Simulation summary

| formula | system | functional | remark | log10 of the rate constant of the reaction from the adsorbed state in s⁻¹ (250 °C) |
|---|---|---|---|---|
| amorphous SiO2 with 4.1 OH per nm² | reaction O-[C3H9Si]* + Ir(acac)3 → O-Ir(acac)2* + [C3H9Si]acac (Ir(acac)3 = tris(acetylacetonato)iridium) at a full inhibitor layer of (dimethylamino)trimethylsilane (bound by SiMe3(NMe2) + H* → SiC3H9* + C2H7N; 2.8 per nm²), 1.45 nm² cell, gas at 10 Pa | transition-state theory on rev-vdW-DF2//r²SCAN+rVV10 | not checked against measurements; crowded by its periodic images; from a constrained structure, not a true saddle; one patch of a glass that a learned potential made; the slab has a lower form; with estimated vibrations | -39.9 |